Computed values

Pd$_{3}$Au$_{4}$Cu in No. 12; HSE06 (remark: doubtful: it includes the strain energy of another functional's geometry); formation energy -0.1 eV per atom
K$_{2}$MgCoH$_{6}$ in No. 164; HSE06; calculated band gap 0.0 eV
Ra$_{2}$TeH$_{2}$ in No. 139; PET-MAD-S 1.6 (machine-learned potential); volume 31 Å³ per atom
Rh$_{4}$Ni$_{5}$ in No. 139; PBEsol; volume 12 Å³ per atom
SrRh$_{6}$Ge$_{3}$Si in No. 187, neutral germanium-on-rhodium antisite defect (12-fold site), 33-site supercell; PBEsol; density of states within about 0.4 eV of the Fermi level 0.393 states/eV per atom
Pd5Bi2 in P-1, neutral Pd interstitial, 28-atom cell; EV93; density of states within about 0.4 eV of the Fermi level 0.506 states/eV per atom
wurtzite zinc oxide, niobium at the zinc position, site fraction 1/18; SevenNet-0 (machine-learned potential); substitution energy 1.1 eV
La$_{3}$AuGa$_{3}$Ge$_{2}$ in No. 157; r2SCAN; lattice constant a 7.403 Å; lattice constant c 4.417 Å
Rh2CuAl3 in P4/mmm, (101) surface, 11.2 Å film; PBEsol; work function 4.2 eV
B3 beryllium selenide; r2SCAN; lattice constant a 5.163 Å [measured: a = 5.14 Å (cF8)]
WMoSSe$_{3}$, two-dimensional structure; r2SCAN-L; calculated widest gap near the Fermi level 1.648 eV; calculated gap between filled and empty levels 1.648 eV
Zr$_{4}$CuAs in No. 124; LDA (remark: doubtful: it includes the strain energy of another functional's geometry); formation energy -0.5 eV per atom
RuIrCo3 in Imm2, (010) surface, 5.3 Å film; BEEF-vdW; density of states within about 0.2 eV of the Fermi level 1.913 states/eV per atom; spin polarisation near the Fermi level -36.24 %; largest spin moment on one atom 1.748 μB
KHI$_{2}$(100) surface in No. 140, 11.8-Å-thick slab; HSE12s; ionization potential 6.7 eV
Pt8Pd in I4/mmm; r2SCAN+SOC (remark: doubtful: it includes the strain energy of another functional's geometry); formation energy 0.0 eV per atom
Ag$_{2}$In, (001)-oriented film, ~12 Å thick ({0001} of the parent hexagonal lattice); r2SCAN; density of states within about 0.2 eV of the Fermi level 0.272 states/eV per atom
SrIn$_{5}$(10$\bar{1}$0) surface in No. 191, 4.5-Å-thick slab; HSE06 (remark: doubtful); work function 4.1 eV
TlF in Pmmn, (010) surface, 17.8 Å film; PBEsol; ionization potential 5.3 eV
layered perovskite Sr2RuO4 in I4/mmm, Fe substituting for Ru, 1 in 5; r2SCAN; lattice constant a 3.897 Å; lattice constant c 12.63 Å; mean distance from the doped site to its 6 nearest neighbours 1.998 Å; change in volume per atom 1.116 %
Ca$_{4}$S$_{3}$(10$\bar{1}$1) surface in No. 166, 10.2-Å-thick slab; HSEsol (remark: doubtful: it includes the strain energy of another functional's geometry); surface energy 1.1 J/m²
Nb$_{3}$W(0001) surface in No. 166, 3.7-Å-thick slab; r2SCAN+SOC (remark: doubtful: it includes the strain energy of another functional's geometry); surface energy 2.8 J/m²
Zr$_{4}$AlAs in No. 124, neutral zirconium vacancy defect, 24-site supercell; r2SCAN; density of states within about 0.4 eV of the Fermi level 0.785 states/eV per atom
BaIr$_{2}$Sn$_{2}$ in No. 129; PET-MAD-S 1.6 (machine-learned potential); volume 23 Å³ per atom
Ti5C4O in R-3m, P substituting for C (site 1 of 2), 1 in 16; HSE06; substitution energy 1.6 eV